DFT results

Compound & Space group & Functional & Volume [Å3/atom] \\
\hline
TlSr$_8$Cu$_{15}$O$_{16}$ & C2/m, #12 & HSEsol & 14.6 \\
BiScTe$_3$ & R3m, #160 & r²SCAN+rVV10 & 32.3 \\
Fe$_5$Co$_3$ & Im-3m, #229 & OFR2 & 11.1 \\
Ge$_2$Te$_3$ & C2/m, #12 & r²SCAN+rVV10 & 35.4 \\
Na$_4$TaN$_3$ & Ibca, #73 & r2SCAN & 14.7 \\
K$_3$Mn$_2$O$_8$ & R-3m, #166 & r2SCAN & 15.4 \\
GaPSe$_4$ & P-42c, #112 & optB86b-vdW & 27.5 \\
Li$_4$NiFe$_3$(PO$_4$)$_4$ & Pm, #6 & r²SCAN+U & 10.2 \\
Zr$_4$VO$_8$ & C2, #5 & r²SCAN+U+rVV10 & 13.0 \\
HfCu3 & Pm-3m & r2SCAN & 14.4 \\
RbSnIO$_6$ & P6$_3$22, #182 & r2SCAN & 17.1 \\
BiIn$_3$Te$_2$ & P3m1, #156 & r²SCAN+rVV10 & 36.5 \\